Calculated properties

formula, space group, functional, energy of formation [eV per atom], experiment
intermetallic Co₃Al, "Fm-3m, #225", DFT (r2SCAN), -0.23, -
intermetallic Mn₄Co₃Ni₂Al₆, "I4/mmm, #139", DFT (r2SCAN), -0.42, -
barium cobalt oxide BaCoO₂, "I-42d, #122", DFT (r2SCAN), -1.93, -
NdMnSiF, "P4/nmm, #129", DFT (r2SCAN), -1.86, -
lithium thorium oxide Li₂ThO₃, "Immm, #71", DFT (r2SCAN), -2.85, -
YMnSi, P4/nmm, DFT (r2SCAN), -0.67, -
FeF3, R32, r2SCAN+U, -2.57, "FeF3 (R-3c): formation enthalpy = -1042 kJ/mol, or -2.7 eV/atom (298 K)"
Sr2Mn3FeAs4, Cm, DFT (r2SCAN), -0.82, -
wurtzite MnO, -, r2SCAN+U, -1.97, "MnO (Fm-3m): formation enthalpy = -90.8 kcal/mol, or -1.97 eV/atom (298 K)"